DFT results

At the r2SCAN meta-GGA level, Co6BSn2(111) (Fm-3m, No. 225) (12.9 Å thick) shows a work function φ of 4.34 eV.

According to HISS, PtMg4Si2(11-20) (R-3m, No. 166) (6.6 Å thick) has a work function φ of 3.99 eV.

According to DFT (PBEsol), Pd3V(111) (Pm-3m, No. 221) (6.6 Å thick) (remark: doubtful: the cells may be in different spin or electronic states, so their differences needn't come from the stated change) has a work function φ of 5.03 eV.

In the lab, Mo2C (phase not stated) shows a work function of 4.74 eV. According to WC, dimolybdenum carbide(11-20) (R-3m, No. 166) (10.4 Å thick) has a work function φ of 4.13 eV.

According to HSE06 hybrid DFT, a (100)-oriented film of AlPt2MgCa (around 10 angstroms thick, outermost aluminum swapped out for zinc) has a work function φ of 3.58 eV.

According to DFT (PBEsol), a (10-10)-oriented film of AlCu2Ba (~7 Å thick, indexed on the ordered crystal's axes, outermost Cu replaced by Au) has a work function φ of 3.35 eV.

According to DFT (PBEsol), the (11-20) surface of In2CoNiSb2 (R3m) (6.5 Å film) has a work function φ of 4.50 eV.

According to HISS, a (100)-oriented film of Ta2ZrHfSi2 (around 8 angstroms thick, outermost tantalum swapped out for titanium) has a work function φ of 4.06 eV.